Calculated properties

formula	space group	theory	result
RbZnBi	P6₃/mmc	r2SCAN meta-GGA	net spin moment 0.00 μ_B/atom
ordered CuTe₀.₅Se₀.₅	P2₁	r²SCAN+rVV10	shear elastic modulus 16 GPa; Young's modulus of elasticity 43 GPa
BaLu₂O₄	Cmcm	r2SCAN meta-GGA	density ρ 8.72 g/cm^3; energy relative to competing phases 45 meV/atom; E_coh 6.68 eV per atom
Cs₂MoO(P₂O₇)	Pba2	r²SCAN+U	computed direct gap E_g^dir 1.74 eV
copper disulfide	P4̄2₁m	r²SCAN+rVV10	E_form -0.15 eV per atom
NbFeGe	Pnma	r2SCAN meta-GGA	bulk modulus K 174 GPa
CaGeN₂	I4̄2d	GW (G0W0@r²SCAN)	computed band gap E_g 4.33 eV
Mn6Pd3Pt7	Pm-3m	r2SCAN meta-GGA	E_form -0.54 eV per atom
chlorine cyanide	Pmmn	r²SCAN+D4	density ρ 1.72 g/cm^3; energy relative to competing phases 455 meV/atom
Cr₃F₇	C2/m	r²SCAN+U	lowest energy among non-FM spin configurations, referenced to FM -57.8 meV per magnetic atom
RbOH·H₂O	Cmc2₁	r²SCAN+rVV10	density ρ 3.01 g/cm^3; energy relative to competing phases -22 meV/atom; E_coh 3.59 eV per atom
ThSnI	P4/nmm	r2SCAN meta-GGA	bulk modulus K 29 GPa